Calculated properties

- ZnTe, germanium-for-zinc substitution, neutral: DFT-r2SCAN Ge self-force constant (same in all directions) 6.1 eV/Å²